Formula & Symmetry & Theory & Remark & Result \\
\hline
rhombohedral barium metatitanate & - & HSE06 & - & single-crystal elastic constant C11 256.2 GPa; single-crystal elastic constant C12 68.32 GPa; single-crystal elastic constant C13 25.68 GPa; single-crystal elastic constant C33 231.2 GPa; single-crystal elastic constant C44 36.18 GPa \\
NiCuAl2 & Fm-3m & EAM (force field) & - & single-crystal elastic constant C11 57.94 GPa; single-crystal elastic constant C12 66.11 GPa; single-crystal elastic constant C44 55.95 GPa \\
MnNiCd₆ & #123 & PET-OMat-S (machine-learned potential) & - & single-crystal elastic constant C11 137.0 GPa; single-crystal elastic constant C12 50.12 GPa; single-crystal elastic constant C13 83.33 GPa; single-crystal elastic constant C33 102.8 GPa; single-crystal elastic constant C44 43.54 GPa; Γ-point frequency of the computational cell's topmost phonon branch 175.1 cm⁻¹ \\
TiTa₅Ge₃ & #146 & PET-OMat-S (machine-learned potential) & doubtful: the cell is unstable against strain in DFT & single-crystal elastic constant C11 191.3 GPa; single-crystal elastic constant C12 114.5 GPa; single-crystal elastic constant C13 116.7 GPa; single-crystal elastic constant C33 249.2 GPa; single-crystal elastic constant C44 60.26 GPa \\
PuSF & #129 & PBEsol & - & single-crystal elastic constant C11 67.85 GPa; single-crystal elastic constant C12 121.1 GPa; single-crystal elastic constant C13 44.40 GPa; single-crystal elastic constant C33 129.3 GPa; single-crystal elastic constant C44 11.25 GPa \\
RbK₄CuSb₂ & #166 & SevenNet-l3i5 (machine-learned potential) & - & single-crystal elastic constant C11 23.05 GPa; single-crystal elastic constant C12 8.69 GPa; single-crystal elastic constant C13 2.45 GPa; single-crystal elastic constant C33 22.92 GPa; single-crystal elastic constant C44 -36.96 GPa \\
BaSrPt & #156 & SevenNet-0 (machine-learned potential) & - & single-crystal elastic constant C11 24.26 GPa; single-crystal elastic constant C12 7.10 GPa; single-crystal elastic constant C13 3.46 GPa; single-crystal elastic constant C33 12.04 GPa; single-crystal elastic constant C44 -0.04 GPa \\
Ti₃Rh₄Au & #166 & PET-OMAD-S (machine-learned potential) & - & single-crystal elastic constant C11 295.7 GPa; single-crystal elastic constant C12 184.3 GPa; single-crystal elastic constant C13 141.8 GPa; single-crystal elastic constant C33 288.6 GPa; single-crystal elastic constant C44 29.97 GPa \\
ZrPd5Zn4 & P4/mmm & PBEsol & doubtful: the cell is unstable against strain in DFT & single-crystal elastic constant C11 152.0 GPa; single-crystal elastic constant C12 173.4 GPa; single-crystal elastic constant C13 157.6 GPa; single-crystal elastic constant C33 200.0 GPa; single-crystal elastic constant C44 89.21 GPa \\
Au₆Cu₇ & #166 & EAM (force field) & - & single-crystal elastic constant C11 234.4 GPa; single-crystal elastic constant C12 169.0 GPa; single-crystal elastic constant C13 157.8 GPa; single-crystal elastic constant C33 322.5 GPa; single-crystal elastic constant C44 -46.67 GPa \\
Zr₆AlO & #148 & SevenNet-0 (machine-learned potential) & - & single-crystal elastic constant C11 89.64 GPa; single-crystal elastic constant C12 58.81 GPa; single-crystal elastic constant C13 44.74 GPa; single-crystal elastic constant C33 111.6 GPa; single-crystal elastic constant C44 -21.07 GPa \\
Na₂LiPSe₄ & #82 & PBEsol & doubtful: the cell is unstable against strain in DFT & single-crystal elastic constant C11 44.94 GPa; single-crystal elastic constant C12 17.78 GPa; single-crystal elastic constant C13 18.74 GPa; single-crystal elastic constant C33 27.62 GPa; single-crystal elastic constant C44 11.59 GPa \\
ScNbSi & #129 & PET-OMAD-S (machine-learned potential) & - & single-crystal elastic constant C11 111.3 GPa; single-crystal elastic constant C12 138.6 GPa; single-crystal elastic constant C13 71.36 GPa; single-crystal elastic constant C33 220.7 GPa; single-crystal elastic constant C44 62.67 GPa \\
TiMo₂Al₂ & #127 & SevenNet-0 (machine-learned potential) & doubtful: it relaxed to a cell whose proportions differ from the given one's by over 8% & single-crystal elastic constant C11 -128.8 GPa; single-crystal elastic constant C12 406.3 GPa; single-crystal elastic constant C13 141.1 GPa; single-crystal elastic constant C33 205.2 GPa; single-crystal elastic constant C44 75.36 GPa \\
Ba₂AgSbO₆ & #87 & MACE-MPA-0 (machine-learned potential) & - & single-crystal elastic constant C11 163.2 GPa; single-crystal elastic constant C12 56.45 GPa; single-crystal elastic constant C13 54.36 GPa; single-crystal elastic constant C33 104.2 GPa; single-crystal elastic constant C44 -100.5 GPa \\
tricalcium divanadate (Ca₃V₂O₈) & #166 & SevenNet-l3i5 (machine-learned potential) & - & single-crystal elastic constant C11 109.6 GPa; single-crystal elastic constant C12 58.23 GPa; single-crystal elastic constant C13 79.03 GPa; single-crystal elastic constant C33 226.6 GPa; single-crystal elastic constant C44 -48.12 GPa \\
Ti₄VPd₃ & #123 & PET-OMat-S (machine-learned potential) & - & single-crystal elastic constant C11 139.5 GPa; single-crystal elastic constant C12 139.7 GPa; single-crystal elastic constant C13 143.1 GPa; single-crystal elastic constant C33 161.2 GPa; single-crystal elastic constant C44 65.35 GPa \\
Cs₂AgAuBr₆ & #139 & MACE-MPA-0 (machine-learned potential) & - & single-crystal elastic constant C11 23.58 GPa; single-crystal elastic constant C12 13.69 GPa; single-crystal elastic constant C13 3.14 GPa; single-crystal elastic constant C33 21.94 GPa; single-crystal elastic constant C44 0.20 GPa; Γ-point frequency of the computational cell's topmost phonon branch 226.2 cm⁻¹ \\
bismuth orthoniobate (BiNbO₄) & #88 & PBEsol & doubtful: the cell is unstable against strain in DFT & single-crystal elastic constant C11 196.6 GPa; single-crystal elastic constant C12 136.1 GPa; single-crystal elastic constant C13 72.71 GPa; single-crystal elastic constant C33 163.4 GPa; single-crystal elastic constant C44 25.76 GPa \\
LuBiO₄ & #88 & CHGNet 0.3.0 (machine-learned potential) & doubtful: the cell is unstable against strain in DFT & single-crystal elastic constant C11 206.3 GPa; single-crystal elastic constant C12 86.85 GPa; single-crystal elastic constant C13 68.11 GPa; single-crystal elastic constant C33 194.9 GPa; single-crystal elastic constant C44 -13.12 GPa \\
PtNi3 & R-3m & PBEsol & doubtful: a label or description may not fit the structure that was computed & single-crystal elastic constant C11 403.4 GPa; single-crystal elastic constant C12 169.1 GPa; single-crystal elastic constant C13 142.6 GPa; single-crystal elastic constant C33 428.3 GPa; single-crystal elastic constant C44 90.53 GPa \\
AgBSe₂ & #122 & PBEsol & doubtful: the cell is unstable against strain in DFT & single-crystal elastic constant C11 125.7 GPa; single-crystal elastic constant C12 75.12 GPa; single-crystal elastic constant C13 71.70 GPa; single-crystal elastic constant C33 90.26 GPa; single-crystal elastic constant C44 -21.23 GPa \\
PtCu₂Al & #216 & EAM (force field) & - & single-crystal elastic constant C11 135.2 GPa; single-crystal elastic constant C12 136.6 GPa; single-crystal elastic constant C44 71.72 GPa \\
Ag₂In₃ & #127 & PET-OMat-S (machine-learned potential) & - & single-crystal elastic constant C11 52.67 GPa; single-crystal elastic constant C12 53.28 GPa; single-crystal elastic constant C13 42.63 GPa; single-crystal elastic constant C33 63.36 GPa; single-crystal elastic constant C44 -1.07 GPa \\